DFT results

We ran HSE on the (100) surface of Y4Ru3Ni (I4/mmm) (4.7 Å film) and found that its work function φ is 2.8 eV.
When Nb3VS8 (Imm2) is calculated with rVV10, the magnetic moment per atom is 0.1 Bohr magnetons per atom.
We ran HSE on monoclinic Ni2Pt2CoMn (P2/m, #10) and found that its theoretical Eg is 0.0 eV.
We ran r²SCAN+SOC on the (110) surface of Y3AlN (Cmcm) (13.6 Å film) and found that its work function φ is 2.8 eV.
When monoclinic MoVUO6 (Cm, #8) is calculated with PET-OMat-S (machine-learned potential), the elastic Debye temperature θD is 349.2 K.
We ran r²SCAN on tetragonal ordered HgS0.5Te0.5 (I-42d, #122) and found that its unit-cell parameter a is 6.252 angstrom, its unit-cell parameter c is 12.46 angstrom, its calculated density is 7.649 g/cm³, its mean nearest-neighbour (NN) spacing is 2.649 angstrom and its shortest interatomic contact is 2.588 angstrom.
When orthorhombic AlGaNAs (Pmn2_1, #31) is calculated with r²SCAN+D4, the DOS within ~0.2 eV of EF is 0.049 states/eV per atom.
We ran r²SCAN on a thin film exposing the (100) face of NiPt2Fe (thickness ~9 Å, Mn replacing the outermost Fe atoms) and found that its work function φ is 4.8 eV.
When the (100) surface of Ga3Al2As5 (I-4m2) (4.0 Å film) is calculated with TM, the ionisation energy is 5.5 eV.
We ran GGA-PBEsol on tetragonal B3N2P(100) (I-4m2, #119) (slab thickness = 5.5 Å) and found that its surface energy is 1.5 J/m2.
When tetragonal Co2Ti3 (P4/mmm, #123) is calculated with GGA-PBEsol (remark: doubtful: two programs disagree under PBEsol), the DOS within ~0.2 eV of EF is 1.033 states/eV per atom.
When a sheet of In4Se3S (P2/m) (1 layer) is calculated with HSE12s, the electron effective mass m* is 0.21 mₑ.
We ran GGA-PBEsol on the neutral point defect V_{Pd} (site 1 of 7) in orthorhombic Pd13Pt3 (Amm2, #38) (periodic cell with 32 atoms) and found that its DOS within ~0.4 eV of EF is 1.635 states/eV per atom.
We ran GGA-PBEsol on tetragonal NiCu4Pt2Rh (I4/mmm, #139) and found that its DOS within ~0.4 eV of EF is 1.383 states/eV per atom, its maximum zone-centre phonon frequency ω_max of the modelled cell is 270.9 cm⁻¹ and its ΔH_mix relative to RhPt2Cu5 (I4/mmm) and RhPt2Ni5 (I4/mmm) is 43.73 meV atom⁻¹.
When tetragonal Pt5MoV4 (P4/mmm, #123) is calculated with vdW-DF-cx, the DOS within ~0.4 eV of EF is 0.837 states/eV per atom.
We ran HSE on a neutral Mg vacancy in Ca5MgGa2 (Fmmm) (32-atom cell) and found that its DOS within ~0.4 eV of EF is 0.679 states/eV per atom.